Computed values

Crystal  Symmetry  System  Method  Magnetic moment [μB per atom]
monoclinic Co$_3$PtPd$_2$ (100) surface  C2/m, no. 12  t$_{film}$ = 10.9 Å  DFT-HSE06  1.2
monoclinic Co$_2$TeO$_3$Cl$_2$  P2$_1$/m, no. 11  nanosheet, 1 layer thick  HISS  0.8